a single Ti adatom at a B step (with a triangular microfacet) of Cu(111)
functional: r2SCAN+rVV10
total-energy difference, adatom at the base of the step minus adatom on the terrace: -0.829 eV